{"compound": "amorphous Al2O3 with 7.2 OH per nm²", "system": "reaction pyrrole → NC4H4* + H* (by N-H scission), 1.11 nm² cell, gas at 10 Pa", "method": "transition-state theory on r²SCAN+rVV10", "remark": "this method missed its lab check on sticking probabilities; includes a surface proton's move; one patch of a glass that a learned potential made; the slab has a lower form; with estimated vibrations", "log₁₀ of the Arrhenius prefactor for the surface reaction starting from the adsorbed state, in s⁻¹, at 250 °C": 11.5, "lg(k/s⁻¹) for the reaction starting from the adsorbed state, 250 °C": -0.3}
{"compound": "an extra In atom in organosilicate glass (SiCOH) with two methyl groups to three Si", "system": "charge +1, mean over cells' lowest sites", "method": "r²SCAN", "remark": "this method missed its lab check; the glass is a bond-switching model", "NN distance around In [Å]": 2.67}